DFT results

formula, space group, case, method, remark, result
W (bcc) sigma-5 (310)[001] symmetric tilt boundary containing H, -, solute concentration at the boundary of 1 atom/0.79 nm², DFT (r2SCAN), this method missed its lab check, "E_seg,min (from a bulk W interstitial site, negative if bound) -1.03 eV"
hydroxyl-covered monoclinic ZrO2(-111) with a bridging OH density of 4.5 × 10¹⁴ cm⁻², -, "O atom (in C9H17N2O3Zr; bonded to C and O, and to Zr of the surface) of the adsorbed product of the step O-Zr(C5H5)(NMe2)2* + O3 → O-Zr(C5H5)(NMe2)(NMeCH2-OOOH)* (earlier: ZrCp(NMe2)3 binds at O-H and loses NMe2 as HNMe2), surface coverage 0.75 nm⁻²", r²SCAN ΔSCF on r²SCAN+rVV10 geometries, not checked against measurements; the product may have lower forms, initial-state component of the O 1s binding-energy shift with respect to O bonded to one other O in the free O3 molecule -0.90 eV
H2 adsorbed on Ir(211) precovered with 2.2 (Cp) per nm², -, 1.82 nm² cell, rev-vdW-DF2, it may split as it lands, Bader charge on the adsorbate (net) -0.02 e; work function shift upon adsorption 0.00 eV; ω_max of the adsorbate (harmonic) 4193 cm^-1
beta-Ga2O3, "C2/m, no. 12", "In–S complex (In_Ga–S_O), charge +1, spin 1/2, on the O site with 3 Ga at a mean 1.91 Å and the Ga site with 6 O at a mean 2.00 Å, about C1 symmetry, nucleus: Ga with 4 O at 1.81 to 1.89 Å, 2.88 Å from the atom with the most spin", PBEsol on HSE06 geometries, this charge is never the stable one; the isotropic part lacks core polarization, Fermi contact term for ⁶⁹Ga -35.4 MHz; axial hyperfine coupling constant b of ⁶⁹Ga (with A∥ = a + 2b) -0.83 MHz
V_O containing one H in amorphous In_1Sn_1Zn_1O_x, -, site average, DFT (r2SCAN), "a learned potential made the glass; not checked against measurements; the RPA puts such levels lower in energy; some of its traps are shallow in r2SCAN, and may ionise in a larger cell; at some sites another trap is over 1 eV lower", "(+/−) level's depth below the conduction band minimum -1.07 eV; energy separation E_C − E_T for the +1/-1 transition, each charge state having made any downhill hop -1.23 eV"
reactant complex of the gas-phase oxidative addition Rh(acac) + SiHCl3 → RhH(SiCl3)(acac), -, triplet; acac: acetylacetonate, PBE0-D3(BJ)//ωB97X-D3(BJ), not checked against measurements; a ground state's spin is unsure, "H(298 K) − ΣH(free reactants, 298 K) -84.0 kJ/mol"
amorphous gallium zinc oxide with an atomic Ga:Zn ratio of 1:2, -, "Zn atom (neighbours O at 1.89, 1.92, 2.04 and 2.06 Å; nearest metal Zn at 2.51 Å; 1.93 Å from the defect) at an O vacancy (charge +2; the missing O was bonded to 1 Ga and 2 Zn; nearest metals Zn at 1.9 Å, Ga at 2.2 Å, Zn at 2.6 Å, Ga at 3.2 Å and Ga at 3.9 Å)", LAK on r²SCAN geometries, such values missed their lab check; a learned potential made the glass; includes a lasting rearrangement of the glass, ⁶⁷Zn quadrupolar coupling constant C_Q -25.7 MHz; electric-field-gradient (EFG) asymmetry η 0.53
Br-modified Ge(100) (1.6 Br atoms/nm² added to the clean p(2×2) buckled-dimer surface), -, "recoil ejection of Br from the surface, outermost Br atom with 1 Br-Ge bond to the surface, recoil along the outward surface normal, 1.28 nm² cell, 0 K", PBEsol on r²SCAN geometries, the same calculation in r2SCAN missed its lab check on differences between elements' cohesive energies, vertical dissociation energy for removing a neutral bromine atom at fixed geometry 3.45 eV
NbAl3, I4/mmm, "D022 structure, in shear on (001) along [010], other stresses relaxed", DFT (r2SCAN), -, deformation energy (1.4% strain in shear) 1.1 meV per atom; deformation energy (3.5% strain in shear) 7.0 meV per atom; deformation energy (7% strain in shear) 27.5 meV per atom; deformation energy (10.5% strain in shear) 60.5 meV per atom; deformation energy (14% strain in shear) 104.6 meV per atom; deformation energy (17.5% strain in shear) 157.8 meV per atom
single Mg adatom at a close-packed step of Nb(110), -, -, transition-state theory on PBEsol, "the same calculation in r2SCAN+rVV10 missed its lab check on barriers; only a scale, as the barrier is under 3 kT", terrace diffusion hop rate per path at 100 °C 9.9e+10 s⁻¹; terrace diffusion hop rate per path at 250 °C 2.2e+11 s⁻¹; terrace diffusion hop rate per path at 400 °C 3.5e+11 s⁻¹
MoO2Br2* → MoO2Br* + Br* on Mo(321) precovered with 16.2 B/nm², -, surface cell area 1.11 nm², optB88-vdW//rev-vdW-DF2, the same calculation in rev-vdW-DF2 missed its lab check on clean surfaces' barriers; the search may have missed a lower arrangement of the layer, transition-state energy relative to the gas-phase reactant -3.13 eV
P21/c monoclinic phase of ZrO2 with Si dopants on 6.25% of cation sites and Ti co-dopants on 6.25%, -, "unstressed, disorder represented by a single Zr28Si2Ti2O64 quasirandom cell", r²SCAN+rVV10, the monoclinic phase is strongly distorted, mean bond distance of Ti to its bonded neighbours 1.949 Å
"hydroxylated monoclinic HfO2(-111), with 2.3 terminal OH and 2.3 bridging OH per nm²", -, "band of the Hf-Cl stretch of Cl bonded to Hf (2 modes per cell) at the reacting site after the step O-HfCl3* + H2O → O-HfCl2(OH)* + HCl (earlier: HfCl4 binds at O-H and loses Cl as HCl), 1.3 nm² cell", rev-vdW-DF2, the product may have lower forms, mean length of the bonds involved in the stretch 2.358 Å
Al3Sc, "Pm-3m, no. 221", "L1_2 structure, uniaxial tension along [211], all other stress components relaxed", DFT (r2SCAN), -, true stress at 1% tensile strain 1.91 GPa; true stress at 2.5% tensile strain 4.48 GPa; true stress at 5% tensile strain 7.97 GPa; true stress at 7.5% tensile strain 10.4 GPa; true stress at 10% tensile strain 11.6 GPa; true stress at 12.5% tensile strain 12.7 GPa
c-In2O3, -, "Ga–vacancy complex (Ga_In–V_In), 6-fold O-coordinated In site (mean distance 2.19 Å) and 6-fold O-coordinated In site (mean distance 2.19 Å), total magnetic moment 2 μB for q = +1 and 1 μB for q = 0", DD-r²SCAN, "the same atoms are lower as another defect; such barriers missed their lab check, and real ones can be far lower", "classical e⁻ capture barrier (CCD curve crossing, q_initial = +1) 0.18 eV; Marcus electron-capture barrier, q = +1 0.22 eV"
gas-phase reaction MoH2Cp2 + C6H5OH → MoH2(OC6H5)Cp + CpH, -, "second reactant: a molecular model of a phenolic hydroxyl; surface modeled: an oxidised carbon mask, or a resist", transition-state theory with Eckart tunneling on PBE0-D3(BJ)//ωB97X-D3(BJ), "not checked against measurements; part of the path wasn't followed, so the barrier may be higher", common logarithm of the high-pressure limiting rate coefficient in cm³ molecule⁻¹ s⁻¹ at 100 °C -37.1; common logarithm of the high-pressure limiting rate coefficient in cm³ molecule⁻¹ s⁻¹ at 200 °C -32.6; common logarithm of the high-pressure limiting rate coefficient in cm³ molecule⁻¹ s⁻¹ at 300 °C -29.6; common logarithm of the high-pressure limiting rate coefficient in cm³ molecule⁻¹ s⁻¹ at 400 °C -27.5
reaction N2H4* → 2 NH2* on Ru(0001) precovered with 1.3 hfac per nm², -, "1.59 nm² cell, hfac: hexafluoroacetylacetonate", RPBE//rev-vdW-DF2, any barrier to entering the layer is left out, transition-state energy relative to the gas-phase reactant -0.78 eV
TiC, "Fm-3m, no. 225", Nb substitutional on Ti (Nb_Ti), RPBE on r²SCAN geometries, not checked against measurements, heat of solution of niobium (references: bulk Nb and bulk Ti) 0.16 eV
"bare, distorted (100) surface of cubic TaN", -, "intact adsorbed N2H4, surface coverage 0.65 nm⁻²", r²SCAN on r²SCAN+rVV10 geometries, "the thin slab distorts; the surface is metastable, as it has a lower form", work function of the adsorbate-covered surface 2.53 eV
reaction Ni(s) + Zn(C2H5)2(g) → NiZn(s) + 3/2 C(s) + 5/2 CH4(g), -, -, r²SCAN+rVV10//rev-vdW-DF2, "this method missed its lab check, putting depositions too far uphill", "electronic energy change of the reaction, ΔE -2.99 eV; ΔG_rxn (200 °C, each gas at 1 bar) -3.74 eV; ΔG_rxn (300 °C, each gas at 1 bar) -3.87 eV; ΔG_rxn (400 °C, each gas at 1 bar) -4.01 eV"
reaction Co(acac)3* → Co(acac)2* + acac* on Si-terminated CoSi2(111) precovered with 5.4 Cl per nm², -, "1.49 nm² cell, acac: acetylacetonate", rev-vdW-DF2, "this method missed its lab check on clean surfaces' barriers; the barrier may be far too high, as the path may not begin at the reactant's lowest pose; a lower path may have been missed; DFT didn't follow the whole path", reaction barrier measured from the adsorbed reactant 0.85 eV; transition-state energy relative to the gas-phase reactant -0.21 eV
amorphous Al2O3/amorphous InGa3Zn2O8 heterostructure, -, "O atom (bonded to 1 H at 0.98 Å, 1 Ga at 1.91 Å and 1 Zn at 2.04 Å; bonded to the added H; 1.6 Å into the amorphous InGa3Zn2O8 from the interface) at Sn on Ga's site with added H (charge 0; 1.1 Å into the amorphous InGa3Zn2O8 from the interface) in a stack", HSE06 ΔSCF, atoms' shifts narrowly missed their lab check; one small model of the interface, O 1s CLS vs. mean BE inside defect-free a-InGa3Zn2O8 0.46 eV
(100) LiF surface, -, "ligand transfer F* + Si(CH3)3(OCH3) → OCH3* + SiF(CH3)3, which hands OCH3 to a top Li atom (originally bonded to 5 F), 1.18 nm² surface cell", r²SCAN+rVV10, a surface atom is also pulled from its site; the product has a lower form, length of the newly formed O-Li bond in the product 1.80 Å
Pt(111) (clean surface), -, "ordered monolayer of the alkyne C14H26 (R-C≡CH → RCC* + ½ H2, R = dodecyl), coverage 3.75 molecules nm⁻², 1 per surface cell", BEEF-vdW on rev-vdW-DF2 geometries, this kind of calculation missed its lab check; such changes were mostly too negative, work function shift ΔΦ on coating -2.21 eV